* CaPdSb (space group P6_3/mmc, no. 194), with the lattice vectors of SrPdSb: r2SCAN calculated band gap 0.0 eV
* C8H18N2Te4 (space group C2/m), +1.5% biaxial strain in the (100) plane: HSE06+D3(BJ) calculated band gap 1.3 eV